formula	space group	case	functional	remark	result
(101̄0) CoPt₅ surface	P6̄2m	film 12.3 angstroms in thickness	WC	-	calculated bandgap energy 0.00 eV
WPd₄	R3̄m	-	r2SCAN	-	N(E) within ~0.4 eV of EF 1.062 states/eV per atom
selenium (Se)	P2₁2₁2₁	neutral lithium in an interstitial position (Liᵢ), supercell of 32 atoms	rVV10	-	total spin moment ms of the cell 0.926 μB; largest local magnetic moment (spin contribution) 0.157 μB
(110) Hf₄MoPd₃ surface	P4/mmm	film 9.2 angstroms in thickness	PBEsol	-	surface energy 1.93 J m⁻²
TaMo₂	P4/mmm	neutral molybdenum monovacancy (V_Mo) (next to 10 Mo and 4 Ta), supercell of 24 atoms	HSEsol	-	N(E) within ~0.4 eV of EF 0.558 states/eV per atom
Nb₄Pt₅	I4/mmm	-	PET-OMat-S (machine-learned potential)	-	isotropic shear modulus μ (Hill approximation) 78.38 GPa; Young's modulus E in the Hill approximation 209.9 GPa; stiffness matrix element C11 313.2 GPa; stiffness matrix element C12 156.4 GPa; stiffness matrix element C13 185.4 GPa; stiffness matrix element C33 276.0 GPa
Ca₃ScCoO₆	R3̄c	iridium-on-cobalt substitution (Ir_Co), sublattice concentration 1/4	PBEsol	-	substitutional energy 1.57 eV
(010) ZrCoSi surface	P2₁/m	film 3.8 angstroms in thickness	PBEsol	-	N(E) within ~0.2 eV of EF 0.823 states/eV per atom
LaPt₂ZnSi	P4/nmm	aluminum-on-zinc substitution (Al_Zn), 25% Al doping	PBEsol	-	N(E) within ~0.4 eV of EF 0.688 states/eV per atom
IrZn2Ge	-	(0001) film, about 8 Å thick (on the ordered crystal's own axes), with Cd for the outermost Zn	PBEsol	-	N(E) within ~0.2 eV of EF 0.197 states/eV per atom
(100) CaAg₂SnS₄ surface	I4̄2m	film 6.1 angstroms in thickness	MACE-MPA-0+D3(BJ) (machine-learned potential)	-	surface energy 0.74 J m⁻²
Ta₅Ti₂C₇	R3̄m	scandium-on-titanium substitution (Sc_Ti), 25% Sc doping	r2SCAN	-	unit cell dimension a 3.146 Å; cell length c 53.94 Å; average bond length at the dopant site (6 nearest neighbors) 2.308 Å; ΔV/V (per-atom volumes) 1.387 %
LaPd₃RhHg	R3m	-	HSEsol	-	N(E) within ~0.4 eV of EF 0.373 states/eV per atom
Fe₄RhPt	F4̄3m	neutral iron-on-rhodium antisite (Fe_Rh), supercell of 24 atoms	PBEsol+DMFT	-	largest paramagnetic-state d-shell local moment at long times 2.664 μB; largest equal-time local magnetic moment of any d shell 2.865 μB
(100) ScPtCu surface	I4mm	film 8.4 angstroms in thickness	HSE06	doubtful: it includes the strain energy of another functional's geometry	surface energy 1.71 J m⁻²
gamma-indium monoselenide	R3m	-	rev-vdW-DF2	-	cell volume per atom 29.9 Å³/atom
(001) Pd₆AuIn₅ surface	Immm	film 13.6 angstroms in thickness	PET-MAD-S 1.6 (machine-learned potential)	-	surface energy 0.98 J m⁻²
Pt₅Cu	C2/m	-	MACE-MPA-0 (machine-learned potential)	-	compression modulus 235 GPa
(100) Ba₂CuGe₂O₇ surface	P4̄2₁m	film 12.7 angstroms in thickness	PBEsol+U	-	calculated bandgap energy 0.38 eV
strontium metatantalate (SrTa₂O₆)	P3̄1m	(101̄1)-oriented surface, film 10.4 angstroms in thickness	r2SCAN+rVV10	-	VBM depth below vacuum 7.44 eV
In₃NP₂	P3m1	neutral nitrogen monovacancy (V_N) (site 2 of 2), 36-atom host supercell, chemical potentials taken from the elemental phases	PBEsol	-	formation energy 0.57 eV
BiRhBr₆	C2	two-dimensional structure, 3L	rVV10	-	electron affinity 5.20 eV
(010) Ba₂SbSnP surface	P2₁/m	film 6.9 angstroms in thickness	r2SCAN	-	VBM depth below vacuum 3.61 eV
(010) Cs₂AuCuSe₂ surface	C2/m	film 5.4 angstroms in thickness	HSE06	-	electron affinity 0.70 eV
TiSnSSe₃	-	neutral tin-on-selenium antisite (Sn_Se) (site 4 of 6) in a sheet, supercell of 36 atoms	HSE12s	doubtful	E_vac − EF 5.33 eV
(010) FrHPo surface	Amm2	film 9.4 angstroms in thickness	PBEsol	-	surface energy 0.18 J m⁻²
InAl₅N₅As	P3m1	-	r2SCAN	-	unit cell dimension a 3.276 Å; cell length c 16.53 Å
YAuCuSi₂	I4̄m2	-	PET-OMAD-S (machine-learned potential)	-	lowest Γ-point phonon frequency excluding acoustic modes (imaginary reported as negative) 87.81 1/cm
LaYPd6	P4/mmm	-	LAK	-	N(E) within ~0.4 eV of EF 0.281 states/eV per atom
Sn₂Ge₃STe₄	Cm	-	MACE-MPA-0 (machine-learned potential)	-	cell volume per atom 29.1 Å³/atom
Co₃TlInO₈	Cm	-	HSE12	-	cell volume per atom 10.5 Å³/atom
RbNa2ReO4	I-4	-	r2SCAN	doubtful	electron band mass 3.47 m_e